DFT results

oxygen interstitial at the Σ75 asymmetric grain boundary (3 -4 0)/(2 -11 10) in face-centered cubic rhodium, misorientation angle 52.2°, site ranked 52 of 164 by stability with a machine-learned interatomic potential (1 = most stable), 0.92 solute atoms/nm² by DFT-r2SCAN (remark: the solute changed the boundary's structure) -> shortest O-Rh distance 2.00 Å, Bader charge of the O solute -0.86 e, Voronoi volume of the O solute 12.8 Å³